Simulation summary

ordered NaInSe₁.₅Te₀.₅ (C2, monoclinic) | PBEsol (remark: without LO-TO splitting) | top optical phonon 211 cm⁻¹
MgGeAs2 (I-42d) | PBEsol (remark: without LO-TO splitting) | top optical phonon 288 cm⁻¹
ordered GaTe₀.₅S₀.₅ (P6₃mc, hexagonal), biaxially strained by +2.4% in the (0001) plane, cell otherwise fixed | r2SCAN+D3(BJ) (remark: without LO-TO splitting) | top optical phonon 298 cm⁻¹
K3Ta2BiO9 (P-3m1), +2.25% biaxial strain in the (0001) plane, other dimensions held | HISS (remark: without LO-TO splitting) | top optical phonon 866 cm⁻¹
SnHfO₄ (Cmmm, orthorhombic) | PBEsol (remark: without LO-TO splitting) | top optical phonon 762 cm⁻¹
GaHg₂AgSe₃S (Cm, monoclinic) | PBEsol (remark: without LO-TO splitting) | top optical phonon 310 cm⁻¹
ordered In₀.₈Al₀.₂P₀.₈As₀.₂ (Imm2, orthorhombic) | PBEsol (remark: without LO-TO splitting) | top optical phonon 399 cm⁻¹
In₂B₄As₃Bi₃ (P3m1, trigonal) | r2SCAN (remark: without LO-TO splitting) | top optical phonon 635 cm⁻¹
HfPd5 (Cmmm) | HSE06 (remark: without LO-TO splitting) | top optical phonon 201 cm⁻¹
ZnCd₂CaSe₄ (R3m, rhombohedral), 1 GPa | HSE06 (remark: without LO-TO splitting) | top optical phonon 262 cm⁻¹
TeN₂ (Fd3̄m, cubic) | PET-OMAD-S (machine-learned potential) (remark: without LO-TO splitting) | top optical phonon 862 cm⁻¹
VTi₂CN₂ (Imm2, orthorhombic) | PET-OMAD-S (machine-learned potential) (remark: without LO-TO splitting) | top optical phonon 692 cm⁻¹
ordered In₀.₅Al₀.₅P₀.₇₅As₀.₂₅ (P4̄m2, tetragonal) | PET-MAD-S 1.6 (machine-learned potential) (remark: without LO-TO splitting) | top optical phonon 422 cm⁻¹
ordered In₀.₂₅Al₀.₇₅Sb (P3m1, trigonal) | rev-vdW-DF2 (remark: without LO-TO splitting) | top optical phonon 314 cm⁻¹
Mn2CoGe (F-43m), -3% biaxial strain in the (001) plane | PBEsol (remark: doubtful: the cell isn't fully relaxed; without LO-TO splitting) | top optical phonon 269 cm⁻¹
Ru₃V₃NbTa₂Ti₃ (Cmm2, orthorhombic) | PET-OMat-S (machine-learned potential) (remark: without LO-TO splitting) | top optical phonon 301 cm⁻¹